Calculated properties

## amorphous ternary oxide containing indium and zinc in a mole ratio of 1 to 2, O atom (neighbours Zn at 2.02 Å (which has 4 O), Zn at 2.06 Å (4 O), Zn at 2.08 Å (4 O), In at 2.13 Å (5 O); 2.32 Å from the defect) at an O vacancy (charge +2; the missing O was bonded to 3 In and 2 Zn; nearest metals Zn at 2.2 Å, In at 2.4 Å, In at 2.4 Å, Zn at 2.4 Å and In at 2.6 Å), 1 eV broadening, energy scale calibrated to ZnO's measured peak
LAK with a full core hole on r2SCAN geometries results
remark: not checked against measurements; a learned potential made the glass
σ_peak (O K-edge absorption, 1st of 2 peaks): 1.26 Mb
cross section at the 2nd of 2 maxima in the O K-edge NEXAFS: 0.54 Mb

## single Au atom adsorbed on the Al(111) surface at a biaxial tensile strain of 1.5%
transition-state theory on RPBE with r2SCAN+rVV10's prefactor results
remark: not checked against measurements; the prefactor is assumed, and may be tenfold off
per-path rate constant for adatom exchange with a surface atom at 25 °C: 20000 s⁻¹
per-path rate constant for adatom exchange with a surface atom at 100 °C: 780000 s⁻¹
per-path rate constant for adatom exchange with a surface atom at 250 °C: 4.9e+07 s⁻¹
per-path rate constant for adatom exchange with a surface atom at 400 °C: 4.9e+08 s⁻¹

## amorphous ternary oxide containing indium and gallium in a mole ratio of 1 to 2, In atom (neighbours O at 2.12, 2.12, 2.15, 2.20, 2.23 and 2.38 Å; nearest metal Ga at 3.07 Å; 2.59 Å from the defect) at interstitial H (charge +1; as a hydroxyl; nearest metals Ga at 2.4 Å, Ga at 2.5 Å, In at 2.6 Å, Ga at 2.9 Å and In at 3.3 Å)
HSE06 ΔSCF on r2SCAN geometries results
remark: not checked against measurements; a learned potential made the glass; includes a lasting rearrangement of the glass; without the cell's charged background, about 0.2 eV higher per unit of positive charge
core-electron binding energy shift ΔCEBE of In 3d from the In mean in the defect-free film: -0.22 eV

## 8-formula-unit CaTiO3 perovskite supercell with 4 Na substituted for Ca and 4 Nb for Ti, one quasi-random cell, stress-free, space group P1, pseudocubic axes a ≤ b ≤ c
LDA results
remark: not checked against measurements; the perovskite cell's tilts and polarity may come from its cation order; the cell is polar, so this may be a frozen ferroelectric's response; includes local shifts around the defects
point-charge polarization with formal ionic charges: 9.6 μC/cm²

## abstraction B(CH3)3(g) + OH(g) → B(CH2)(CH3)2(g) + H2O(g)
ωB97X-D3(BJ) results
O-H distance (new bond, second product): 0.96 Å
O–H Mayer bond order in the second product (new bond): 1.00
Hirshfeld charge at the O center of the second product: -0.33 e

## Hf on Zr's site in amorphous Zr41Si11N48, mean over sites
PBEsol on r2SCAN geometries results
remark: not checked against measurements; a learned potential made the glass
substitutional formation energy referenced to bulk Hf and bulk Zr: -0.06 eV

## interstitially dissolved O in the subsurface region of TiSi(210) terminated by Si and Ti, axes b < c < a, the most weakly bound atom of an adsorbed layer of 10.3 O atoms/nm² (10 per cell), with the others left on the surface, most stable site up to 2.15 Å deep
rev-vdW-DF2 results
ν_min(O) (lowest of 3 modes, fixed host): 389 cm-1
middle of the three vibrational frequencies of O (host atoms fixed): 494 cm-1
O local vibrational mode (LVM) frequency, highest of three, host frozen: 666 cm-1

## In2O3 (Ia-3) doped with selenium to 9.5×10²⁰ cm⁻³ (2.08% of the oxygen sites), periodic array of neutral dopants, at the undoped r2SCAN lattice, no spin-orbit coupling
LAK on r2SCAN geometries results
remark: not checked against measurements
theoretical average energy of the Se p in-gap band measured from the valence-band maximum: 0.57 eV
theoretical bottom of the Se p in-gap level, above E_VBM: 0.20 eV
theoretical upper edge of the Se-p gap band vs. VBM: 0.74 eV
occupation of the in-gap Se p state: 100 %
percentage of the Se p defect level within the gap projected onto Se: 28 %

## gaseous W(CH3)4Br
ωB97X-D3(BJ) results
dipole moment: 0.44 D

## Ge(100)(2×1) with two H atoms per dimer (one on each Ge), etch step (*Ge)2(*GeH)GeBr + Br2(g) → (*Ge)2GeBr2 + *GeHBr (Br2 breaking the Ge-Ge dimer bond), 1.28 nm² cell
rev-vdW-DF2//r2SCAN+rVV10 results
remark: not checked against measurements
ΔE_ads prior to reaction (< 0 when bound): -0.50 eV
energy of the product state with respect to the non-interacting reactants: -2.09 eV

## dissociation of adsorbed cyclo[CCHCH(O)CHCH] into cyclo[CCHCHCHCH]* and O* on Pt(111)
rev-vdW-DF2 results
remark: not checked against measurements
reaction energy relative to isolated adsorbed species, without coadsorbate interactions: -0.11 eV

## pristine Ag(111), ordered monolayer of the alcohol C8H18O (R-OH → RO* + ½ H2, R = octyl), 5.56 molecules per nm², 2 per cell
optB88-vdW on rev-vdW-DF2 geometries results
remark: not checked against measurements; noisy by about 0.05 eV
substrate workfunction (WF) before SAM deposition: 4.79 eV

## C vacancy near the interface of an Al2O3 layer on 4H-SiC(0001), 4.0 Å into the 4H-SiC from interface 1, the Si face, (0001), of 4H-SiC against Al2O3, at a site bonded to 4 Si
HSE06 results
remark: one site in one model; this method missed its lab check
isotropic HFCC (29Si) of the atom with the largest spin population, charge state -1: -363.5 MHz

## the aqueous cleavage of the Al-N bond of Al(OH)2(H2O)-NHAl(OH)2(H2O) (a cluster model of AlN) by acetic acid, 3 further explicit waters, etchant at 1 mol/L, a path on which the metal first binds the new group
ωB97M-V/SMD//B3LYP-D4 results
remark: this method missed its lab check; the change with temperature is unreliable; rough, as its top isn't a saddle; the metal has fewer neighbors than in many solids, so may react far more easily than its film; the metal may hold too few waters; ωB97M-V's barriers on metals are below measured ones; forms with a further bridge, which can be much lower, were left out
lg(k/s⁻¹) per bond from Eyring theory at 80 °C and c(etchant) = 1 mol/L: 5.8

## interstitial Si atom beneath the Al3Ti(110) surface with Al termination, 1.4 Si atoms/nm², most stable site up to 2.15 Å deep
rev-vdW-DF2 results
remark: this method missed its lab check on pure metals; metastable, as a structure with a displaced host atom lies over 1 eV lower
absorption energy (Si taken from solid Si, negative if exothermic): 1.43 eV

## hydroxylated wurtzite ZnO(0001), with 5.6 bridging OH per nm², C atom (bonded to 3 F and C; one of 2 alike) of intact adsorbed hexafluoroacetylacetone (enol), coverage 0.92 per nm²
PBEsol ΔSCF on r2SCAN+rVV10 geometries results
remark: not checked against measurements; the slab has an unscreened polarization field; a bond of the surface opens
ΔBE(C 1s) relative to the C bonded to 3 F and C in gaseous hfacH, average of 2 such atoms: -3.73 eV

## reaction Rh(cod)(Cp)* → Rh(Cp)* + cod* on Rh(111) precovered with 10.2 H per nm², 1.57 nm² cell, cod: 1,5-cyclooctadiene
harmonic transition-state theory on rev-vdW-DF2 results
remark: this method missed its lab check on clean surfaces' barriers; DFT didn't follow the whole path; may be too fast, as any rise to the separated fragments isn't counted
log10 of the forward rate coefficient in s⁻¹ at 200 °C: -2.6
log10 of the forward rate coefficient in s⁻¹ at 300 °C: 0.2
log10 of the forward rate coefficient in s⁻¹ at 400 °C: 2.3

## amorphous In-Ga oxide (In:Ga = 1:5), Ga atom (bonded to 5 O; 3.46 Å from the defect) at an O vacancy holding one H (charge +1; as H on metal; the missing O was bonded to 1 In and 2 Ga; nearest metals Ga at 1.7 Å, Ga at 1.8 Å, In at 2.6 Å, Ga at 3.3 Å and In at 3.7 Å)
HSE06 on r2SCAN geometries results
remark: such values missed their lab check; a learned potential made the glass
⁷¹Ga quadrupole coupling C_Q (eQV_zz/h): -17.8 MHz

## monoclinic Ga2O3, Sb_Ga, on the Ga site with 6 O neighbours at a mean 2.00 Å, net spin 0 μB at charge +2 and 1 μB at charge +1
HSE06 results
remark: one charge is never the lowest (negative U); such energies were too low in their lab check
vertical photoionization energy for electron emission from charge state +1: 1.82 eV

## near-interface O vacancy complexed with 2 F atoms at a-Al2O3/monolayer MoS2, 1.5 Å into the amorphous Al2O3 from interface 1
HSE06+D3(BJ) results
remark: one site in one model
total spin magnetisation in charge state 0: 0.00 μ_B

## C (Fd-3m), (N_C–S_C) defect complex, in its lowest form at each charge
DD-r2SCAN results
lowest eigenvalue of the elastic dipole tensor in charge state +2, with the Fermi level at the VBM (positive for lattice expansion): 19.6 eV
intermediate principal component of the defect elastic dipole in charge state +2, Fermi energy at the valence-band maximum, positive for a defect that expands the host: 19.6 eV
highest elastic dipole principal value for the defect with charge +2, Fermi level at the top of the valence band (expansion positive): 37.9 eV

## MgAl2O4 spinel (Fd-3m), interstitial Ag
r2SCAN results
r_min(Ag–O), charge state q = +4: 2.02 Å
r_min(Ag–O), charge state q = +3: 2.08 Å
r_min(Ag–O), charge state q = +1: 2.00 Å
r_min(Ag–O), charge state q = -1: 2.17 Å

## splitting of the germanium model compound GeH2(GeH3)-GeH3 at the Ge-Ge bond by the HF2⁻ anion in water, 2 further explicit waters, etchant at 1 mol/L, direct path with no adduct
r2SCAN-D4/SMD//B3LYP-D4 results
remark: this method missed its lab check; a lower path may exist; ωB97M-V's barriers for Ge and SiGe are far above those from measured etch rates
ΔG‡(25 °C, largest rise from reactants or any earlier minimum): 150.8 kJ/mol
lg(k/s⁻¹) per bond from Eyring theory at 25 °C and c(etchant) = 1 mol/L: -13.6

## the gas-phase protolysis W(CH3)4(NH2)2 + NH3 → W(CH3)3(NH2)3 + CH4
CCSD(T)//ωB97X-D3(BJ) results
remark: the same calculation in ωB97M-V missed its lab check on transition metals' reaction enthalpies
H(products) − H(reactants) at 298 K: -104.2 kJ/mol

## short-circuited Rh(111)/Hf0.5Zr0.5O2(111)/Rh(111) capacitor with the film in the ferroelectric Pca2_1 phase, 6 cation planes thick, ordered alloy, fcc Rh strained to fit the film, abrupt single-domain model, polarization counted from cubic fluorite, with 1/2 O removed for each outermost cation at its top interface, at the top electrode
TASK on r2SCAN+rVV10 geometries results
remark: the same calculation in r2SCAN+rVV10 missed its lab check; includes any change in the interface's bonding
ferroelectric modulation of the electron barrier height (polarisation away from minus towards the electrode): -0.09 eV

## diamond cubic Si (Fd-3m), (Se_Si–Zn_Si) defect complex, charge +1, spin 1/2, about Cs symmetry, nucleus: Si with 3 Si at 2.32 to 2.35 Å and 1 Zn at 2.40 Å, with the most spin, mean of 2 alike
r2SCAN on HSE06 geometries results
remark: probably depends on the cell's size; the isotropic part lacks core polarization
A_iso(²⁹Si): -45.1 MHz
²⁹Si anisotropic hyperfine parameter b (with A∥ = a + 2b): -16.0 MHz

## amorphous SiO2 with 4.1 OH per nm², Cl atom (bonded to Mo; accepting 2 H bonds from O; one of 5 alike) of intact adsorbed MoCl5, coverage 0.69 per nm²
r2SCAN on r2SCAN+rVV10 geometries results
remark: one small patch, and a learned potential made the glass; the surface is metastable, as it has a lower form
net Bader charge of the chlorine atom in the ground state: -0.50 e
Bader charge on Cl in the core-hole state, including the charge of the hole: 0.07 e
number of electrons gained by the adsorbate on core-hole formation from Bader analysis, which overestimates the charge transfer: 0.11
CLS_max − CLS_min for Cl 2p3/2 over like atoms (initial state): 0.73 eV

## monoclinic ZrO2 (P21/c), Co migration by the interstitial mechanism, path: the lowest for long-range travel within one plane, charge +3
PBEsol results
remark: a change of spin could lower the barrier; a rival form or path lies close; not checked against measurements
activation volume for migration (positive when the barrier increases with pressure): 16.6 Å^3

## oxygen vacancy (V_O) close to the interface of gallium-terminated GaAs(001) with HfO2, 0.4 Å into the amorphous HfO2 from interface 2, the lower cation-terminated (001) face of GaAs against HfO2, at a site bonded to 2 Ga + 1 Hf
HSE06 results
remark: one site in one model
total spin magnetisation in charge state +2: 0.00 μ_B
shortest distance between neighboring atoms across the vacancy, Ga-Hf, charge state +2: 3.44 Å

## α-PbO2-type TiO2 with 2 Ga and 1 Mo both substituting for Ti per 16 formula units, lowest arrangement found, stress-free
r2SCAN+rVV10 results
remark: this method missed its lab check; these methods wrongly put other TiO2 phases below rutile; the α-PbO2-type cell's phonons weren't tested
relative phase energy E − E(rutile): -21.4 meV per formula unit

## La,Y-codoped polar orthorhombic (Pca2_1) HfO2 with La on 3.12% and Y on 3.12% of the cation sites and compensating vacancies on 1.56% of the O sites, stress-free, one quasi-random Hf30LaYO63 cell, single domain, axis 1 the long one and 3 along the polarization as counted from fluorite
HSE06 results
remark: not checked against measurements
piezo coefficient d33: -1.9 pm/V
piezo coefficient d31: -3.5 pm/V
piezo coefficient d32: -2.1 pm/V
piezo coefficient d15: -3.7 pm/V
piezo coefficient d24: 5.2 pm/V
effective piezoelectric coefficient d33,f of a clamped film along c: -3.50 pm/V

## TaN (P-6m2), freestanding (11-20) thin film (t = 2.94 nm), 20 atomic layers
RPBE on rescaled r2SCAN geometries results
remark: this method missed its lab check on elements' work functions
WF: 4.15 eV